Calculated properties

- monoclinic ordered Cs<sub>0.5</sub>Rb<sub>0.5</sub>Na<sub>2</sub>Ag<sub>3</sub>P<sub>2</sub> (P2/m, no. 10): DFT (LDA) (remark: doubtful: it includes the strain energy of another functional's geometry) ΔE<sub>mix</sub> vs. R-3m RbNa<sub>2</sub>Ag<sub>3</sub>P<sub>2</sub> and R-3m CsNa<sub>2</sub>Ag<sub>3</sub>P<sub>2</sub> 0.752 meV per atom